First-principles data

| Compound | Symmetry | System | Functional | Remark | Formation energy [eV] |
|---|---|---|---|---|---|
| trigonal LaPtAlO$_{6}$ | P312 | neutral $\mathrm{Pt_{i}}$, 27-atom cell, μ$_{i}$ = μ$_{i}$(pure element) | BEEF-vdW | doubtful: it includes the strain energy of another functional's geometry | -1.13 |